Te₂O₃F₂ [P-1] (+2% biaxial strain in the (001) plane, other dimensions held) was studied in r2SCAN+D4, where its total energy per atom referenced to zero strain equals 2.590 meV atom⁻¹ and its average in-plane stress (σxx + σyy)/2 (tensile > 0) equals 1.338 GPa.